First-principles data

Compound; System; Method; Remark; Electric quadrupole coupling constant C_Q of the O-17 nucleus [MHz]; Quadrupolar asymmetry parameter η_Q
amorphous InGaZnO4 of low density (5.53 g/cm³); O atom (bonded to 1 In, 1 Ga and 1 Zn at 1.85 to 2.04 Å), defect-free, quenched sample 5; r²SCAN; "such values missed their lab check; a learned potential made the glass; the sign means little, as η is near 1"; 4.50; 0.98